Simulation summary

With r2SCAN+rVV10, we obtain for one Ir atom on free-standing graphene with a trivacancy (remark: this method missed its lab check) an adsorption energy at the most stable site, relative to the isolated atom (positive = bound) of 9.69 eV, a ΔE at the most stable site vs. bulk Ir of -2.11 eV and a relative energy of the deepest site (zero: adatom on pristine sheet) of -8.50 eV. Calculations on one Ta atom on free-standing monolayer 1T-TiS2 with one S vacancy in the upper face with HSE06+rVV10 on r2SCAN+rVV10 geometries (remark: the same calculation in r2SCAN+rVV10 missed its lab check; the atom pulls one of the sheet's from its place) yield an adsorption energy at the most stable site, relative to the isolated atom (positive = bound) of 6.77 eV, a saddle-point energy for permeation relative to the free atom of -5.14 eV, a relative energy of the deepest site (zero: adatom on pristine sheet) of -0.64 eV and an energy of the penetration transition state referenced to the adatom on the pristine sheet of 0.99 eV. Calculations on one Cu atom on free-standing monolayer 1H-MoS2 with one S vacancy in the upper face, at 2% biaxial tension with r2SCAN+rVV10 (remark: this method missed its lab check) yield an adsorption energy at the most stable site, relative to the isolated atom (positive = bound) of 3.48 eV, a saddle-point energy for permeation relative to the free atom of 0.29 eV, a ΔE at the most stable site vs. bulk Cu of 0.66 eV, an energy change on moving one Cu atom from the bulk to the transition state for crossing the sheet of 4.43 eV, a relative energy of the deepest site (zero: adatom on pristine sheet) of -1.53 eV and an energy of the penetration transition state referenced to the adatom on the pristine sheet of 2.24 eV. With RPBE on rescaled r2SCAN geometries, we obtain for the Ru-H pair (Ru on Cu's site and interstitial H) in Cu (space group Fm-3m) (108-site supercell, pair separation 4.01 Å, 1 common host neighbor, H coordinated by 6 Cu) (remark: not checked against measurements) an Eb (positive if bound) of 0.052 eV. Calculations on Ni/1H-WSe2 free-standing monolayer with one Se2 double vacancy, both Se atoms of a column removed (one Ni atom) with HSE06+rVV10 on r2SCAN+rVV10 geometries (remark: the same calculation in r2SCAN+rVV10 missed its lab check) yield an adsorption energy at the most stable site, relative to the isolated atom (positive = bound) of 3.21 eV, a saddle-point energy for permeation relative to the free atom of -0.98 eV, a relative energy of the deepest site (zero: adatom on pristine sheet) of -1.43 eV and an energy of the penetration transition state referenced to the adatom on the pristine sheet of 0.81 eV. With r²SCAN, we obtain for the Ti-S pair (Ti on Al's site and S off-centre on a vacant Al site) in Al (space group Fm-3m) (108-site supercell, pair separation 2.42 Å, lattice-site separation 2.82 Å, 4 common host neighbors, S coordinated by 5 Al) (remark: this method missed its lab check on indium's pairs in Cu and Ag; may include binding to the vacancy beside S; the interaction reaches far, so further shells and periodic images may matter) an Eb (positive if bound) of 0.196 eV. With RPBE on r2SCAN+rVV10 geometries, we obtain for Fe/1H-MoSe2 free-standing monolayer with one Se2 double vacancy, both Se atoms of a column removed (one Fe atom) (remark: the same calculation in r2SCAN+rVV10 missed its lab check) an adsorption energy at the most stable site, relative to the isolated atom (positive = bound) of 2.92 eV, a saddle-point energy for permeation relative to the free atom of -1.41 eV, a relative energy of the deepest site (zero: adatom on pristine sheet) of -1.75 eV and an energy of the penetration transition state referenced to the adatom on the pristine sheet of -0.24 eV. Calculations on an Na adatom on a free-standing 1H-MoS2 monolayer with a single top-side S vacancy, biaxially stretched by 2% with HSE06+rVV10 on r2SCAN+rVV10 geometries (remark: the same calculation in r2SCAN+rVV10 missed its lab check) yield an adsorption energy at the most stable site, relative to the isolated atom (positive = bound) of 2.77 eV, a saddle-point energy for permeation relative to the free atom of 3.06 eV, a relative energy of the deepest site (zero: adatom on pristine sheet) of -0.94 eV and an energy of the penetration transition state referenced to the adatom on the pristine sheet of 4.90 eV. With HSE06+rVV10 on r2SCAN+rVV10 geometries, we obtain for single Cr atom on unsupported graphene with one V_C point defect (remark: the same calculation in r2SCAN+rVV10 missed its lab check) an adsorption energy at the most stable site, relative to the isolated atom (positive = bound) of 5.61 eV, a saddle-point energy for permeation relative to the free atom of -2.20 eV, a relative energy of the deepest site (zero: adatom on pristine sheet) of -5.35 eV and an energy of the penetration transition state referenced to the adatom on the pristine sheet of -1.95 eV. With RPBE on r2SCAN+rVV10 geometries, we obtain for one Pd atom on free-standing graphene with a single C vacancy, at 6% biaxial tension (remark: the same calculation in r2SCAN+rVV10 missed its lab check) an adsorption energy at the most stable site, relative to the isolated atom (positive = bound) of 5.66 eV, a saddle-point energy for permeation relative to the free atom of -4.29 eV, a relative energy of the deepest site (zero: adatom on pristine sheet) of -4.63 eV and an energy of the penetration transition state referenced to the adatom on the pristine sheet of -3.26 eV. With RPBE on rev-vdW-DF2 geometries, we obtain for isolated Zr atom on defective free-standing ML 1H-TaS2 (one V_S, upper S sublayer) (remark: the same calculation in r2SCAN+rVV10 missed its lab check) an adsorption energy at the most stable site, relative to the isolated atom (positive = bound) of 6.05 eV, a saddle-point energy for permeation relative to the free atom of -3.96 eV, a relative energy of the deepest site (zero: adatom on pristine sheet) of 0.50 eV and an energy of the penetration transition state referenced to the adatom on the pristine sheet of 2.58 eV. Calculations on the Al-C pair (Al on Mo's site and interstitial C) in Mo (space group Im-3m) (108-site cell, d_pair = 3.53 Å, 2 host neighbors in common, CN(C–Mo) = 6) with RPBE on rescaled r2SCAN geometries (remark: not checked against measurements; the interaction reaches far, so further shells and periodic images may matter) yield an Eb (positive if bound) of 0.137 eV. Calculations on single K atom on freestanding pristine monolayer 1T-ZrS2 with rev-vdW-DF2 on r2SCAN+rVV10 geometries (remark: the same calculation in r2SCAN+rVV10 missed its lab check) yield an adsorption energy at the most stable site, relative to the isolated atom (positive = bound) of 2.83 eV. Calculations on Ru adatom on a free-standing InSe monolayer containing a single top-layer Se vacancy with HSE06+rVV10 on r2SCAN+rVV10 geometries (remark: the same calculation in r2SCAN+rVV10 missed its lab check) yield an adsorption energy at the most stable site, relative to the isolated atom (positive = bound) of 6.00 eV, a saddle-point energy for permeation relative to the free atom of -1.96 eV, a relative energy of the deepest site (zero: adatom on pristine sheet) of -4.69 eV and an energy of the penetration transition state referenced to the adatom on the pristine sheet of -0.65 eV. With HSE06+rVV10 on r2SCAN+rVV10 geometries, we obtain for one W atom on free-standing monolayer 1H-MoS2 with two S vacancies, one in each face and as close as they can be, at 2% biaxial tension (remark: the same calculation in r2SCAN+rVV10 missed its lab check) an adsorption energy at the most stable site, relative to the isolated atom (positive = bound) of 6.05 eV, a saddle-point energy for permeation relative to the free atom of -4.02 eV, a relative energy of the deepest site (zero: adatom on pristine sheet) of -1.73 eV and an energy of the penetration transition state referenced to the adatom on the pristine sheet of 0.30 eV. With RPBE on rescaled r2SCAN geometries, we obtain for the Ti-Ti pair (Ti on Al's site) in CuAl2 (space group I4/mcm) (θ phase structure, 96-site supercell, 5.04 Å apart, on lattice sites 4.74 Å apart, sharing 1 host neighbour) (remark: not checked against measurements; may not be converged with the k-mesh) an Eb (positive if bound) of 0.007 eV.